Simulation summary

Calculations on the (110) surface of tetragonal ordered Cs0.5Rb0.5Cl (P4/mmm) (film thickness 10.1 Å) with DFT (PBEsol) yield an electron affinity of 1.18 eV.
With PBE+D3(BJ), we obtain for the (10-10) surface of hcp Mg (film thickness 16.5 Å) an electronic density of states near the Fermi level (within about 0.2 eV) of 0.478 states/eV per atom.
Calculations on the neutral Ru vacancy (VRu) (site 3 of 4) in tetragonal TaNb2Ru9 (P4/mmm) (pure-element reservoirs, 24-atom supercell) with revPBE (remark: doubtful: it includes the strain energy of another functional's geometry) yield a defect formation enthalpy ΔHf of 2.37 eV.
With HSE06@PBE, we obtain for the (100) surface of tetragonal In2GaP3 (I-4m2) (film thickness 6.1 Å) a computed lowest direct bandgap of 1.629 eV.
With PBE+D3, we obtain for the (110) surface of tetragonal AgCuAl2 (P4mm) (film thickness 7.9 Å) (remark: doubtful: it includes the strain energy of another functional's geometry) a surface energy of 1.48 J/m2.
With DFT (PBEsol), we obtain for cubic ordered K0.25Na0.75H (Pm-3m) an atomic volume of 16.2 Å³ per atom.
With DFT (PBE), we obtain for Al2B2PN3 (P3m1) a heat of formation of -0.77 eV per atom.
Calculations on tetragonal CoPtNi (P4/nmm) with EAM (force field) (remark: without LO-TO splitting) yield an ω_max(Γ) of 283 cm-1.
With PBE+D3(BJ), we obtain for In2SeS (P-3m1) a unit cell dimension a of 3.964 angstrom, a unit cell dimension c of 16.42 angstrom, a ρ_calc of 5.065 g cm⁻³, an average distance from each atom to its closest neighbor of 2.600 angstrom and a mean interlayer spacing ⟨d⟩ of 8.210 angstrom.
Calculations on a neutral In-on-Al antisite (InAl) (site 1 of 2) in monoclinic ordered In0.4Al0.6P (Cm) (pure-element reservoirs, 30-atom supercell) with DFT-LDA (remark: doubtful: it includes the strain energy of another functional's geometry) yield a defect formation enthalpy ΔHf of 0.79 eV.
Calculations on a neutral O vacancy in α-quartz GeO2 (P3221) (27-atom cell) with DFT (PBEsol) yield an average outward displacement of the defect's nearest neighbors of -0.262 angstrom and a largest atomic shift in the host crystal of 0.340 angstrom.
Calculations on the neutral Te vacancy (VTe) (site 1 of 8) in monoclinic ordered Hf0.5Ti0.5GeTe4 (Cm) (36 atoms/cell) with vdW-DF-C09 yield a computed maximum gap around the Fermi energy of 0.350 eV and a computed E_LUMO − E_HOMO of 0.350 eV.
With DFT (r2SCAN), we obtain for the (11-20) surface of trigonal CaCd2P2 (P-3m1) (film thickness 8.6 Å) a surface energy of 0.84 J/m2.
With PBE+D4, we obtain for tetragonal Sr4As2O (I4/mmm) (remark: doubtful: it includes the strain energy of another functional's geometry) a heat of formation of -1.59 eV per atom.
With MACE-MPA-0 (machine-learned potential), we obtain for cubic ordered Sc0.75Al0.25N (Pm-3m) a heat of formation of -1.67 eV per atom.
Calculations on monoclinic Pd2AuAgCu2Sn2 (Pm) with TPSS yield an electronic density of states near the Fermi level (within about 0.4 eV) of 0.353 states/eV per atom and an E_mix (ref. Pd3AgCu2Sn2 and Au3AgCu2Sn2, both Pm) of 3.721 meV atom⁻¹.
With DFT (PBE), we obtain for monoclinic ordered RuGe0.5Si0.5 (P21) (remark: without LO-TO splitting) an ω_max(Γ) of 416 cm-1.
Calculations on monoclinic ordered In0.75Ga0.25N (Cm) with DFT (PBEsol) yield an atomic volume of 14.4 Å³ per atom.
Calculations on a film, in (111) orientation, of Co (~8 Å thick, outermost Co replaced by Ru) with DFT (PBE) yield an electronic density of states near the Fermi level (within about 0.2 eV) of 1.534 states/eV per atom, a near-EF spin polarization of -8.66 % and a largest on-site spin moment of 1.195 μB.
Calculations on the (100) surface of tetragonal KLiZnS2 (I-4m2) (film thickness 7.8 Å) with PBEsol+D3(BJ) yield an E_vac − E_VBM of 5.43 eV.
With DFT (PBEsol), we obtain for SnGeSeTe (Cm) a unit cell dimension a of 7.239 angstrom, a cell parameter along the b axis of 4.180 angstrom, a unit cell dimension c of 7.378 angstrom, a ρ_calc of 6.266 g cm⁻³, an average distance from each atom to its closest neighbor of 2.854 angstrom and an average bond length from Se to its 6 closest atoms of 2.913 angstrom.
Calculations on tetragonal Co2ZrSi2 (I4/mmm) with MACE-MPA-0 (machine-learned potential) yield a heat of formation of -0.81 eV per atom.
Calculations on monoclinic LiNiO2 (C2/m) with DFT (PBE) yield a unit cell dimension a of 5.204 angstrom, a cell parameter along the b axis of 2.806 angstrom, a unit cell dimension c of 5.121 angstrom, a ρ_calc of 4.694 g cm⁻³, an average distance from each atom to its closest neighbor of 1.958 angstrom and a lattice angle β of the conventional cell of 112.5 °. When LiNiO2 (layered, R-3m) is measured, the density is 4.8 g/cm³ (theoretical (crystallographic) density).
With spline MEAM (force field), we obtain for the (110) surface of Mo (Im-3m) (11.2 Å film) a surface energy of 2.62 J/m2. In experiments on Mo (Im-3m), the mean surface energy is 2.6 J/m².
With DFT (PBEsol), we obtain for cubic LaB6 (Pm-3m) an electronic density of states near the Fermi level (within about 0.4 eV) of 0.126 states/eV per atom.
Calculations on the (001) surface of δ′-Ti2N (I41/amd) (4.4 Å film) with DFT (PBE) yield an electronic density of states near the Fermi level (within about 0.2 eV) of 0.585 states/eV per atom.
Calculations on the (11-20) surface of In4AlN2Sb3 (R3m) (4.1 Å film) with DFT (PBE) yield a surface energy of 0.13 J/m2.
Calculations on the (100) surface of CaMnFeAs2 (I-4m2) (5.7 Å film) with DFT-LDA yield an E_vac − EF of 3.57 eV.
Calculations on the (010) surface of orthorhombic RuGeO4 (Cmmm) (film thickness 12.7 Å) with SevenNet-l3i5 (machine-learned potential) yield a surface energy of 1.15 J/m2.
With LAK, we obtain for Si substituting for In in InGa3Se4 (P3m1) (1 in 4) (remark: doubtful: it includes the strain energy of another functional's geometry) an energy of substitution of 2.08 eV.
With MACE-MPA-0+D3(BJ) (machine-learned potential), we obtain for monoclinic ordered Cd0.5Zn0.5O (Cm) an atomic volume of 14.2 Å³ per atom.
Calculations on neutral interstitial C (C_i) in trigonal Ge7C (P3m1) (supercell of 32 atoms, under carbon-rich conditions) with DFT (PBEsol) yield a defect formation enthalpy ΔHf of 1.05 eV.